Simulation summary

Au substituting for Si at the Σ5 (210)[001] symmetric tilt grain boundary in diamond-cubic Si, most stable site, charge 0, one solute atom per 0.99 nm²; r2SCAN; distance between the gold solute and its closest silicon neighbor 2.38 angstrom; Bader charge of the Au solute -1.19 e; magnetic moment of the Au solute (Hirshfeld) 0.17 μB; Voronoi cell volume of the Au solute 21.7 Å3